Computed values

SnSi3Ge4 [Cm] was studied in PBE (remark: doubtful: it includes the strain energy of another functional's geometry), where its formation energy from the elements equals 0.1 eV/atom.